hexagonal Y2ZnC [P6_3/mmc] by DFT-PBEsol -> bulk modulus B_0 69 GPa
tetragonal PtPd2In [P4/mmm] by DFT (LDA) -> bulk modulus B_0 209 GPa